Crystal & Symmetry & Case & Functional & Remark & Calculated band gap [eV] \\
\hline
alpha-O & - & -4.5% biaxial strain in (100), no Poisson relaxation & HSE06+D3(BJ) & doubtful: the cells may differ in a second way, such as a distortion that only some of them made, so their differences needn't come from the stated change & 4.06 \\
LaGaH4F2 & #139 & same cell size and shape as LuGaH4F2 & DFT-HSE06 & - & 2.15 \\
Ba3CaS4 & #123 & - & DFT-HSE06 & - & 3.07 \\
CdCoO2 & #123 & - & DFT-HSE06 & doubtful & 1.13 \\
Ru2AgCu3 & Amm2 & -1.5% uniaxial strain along [001] & DFT-PBEsol & - & 0.00 \\
CdBeZn2S4 & #121 & - & DFT-HSE06 & - & 3.50 \\
CdI2-type SiS2 & - & at 8 GPa & M06-2X & - & 4.21 \\
CaAl2As2 & #194 & - & DFT-HSE06 & - & 0.84 \\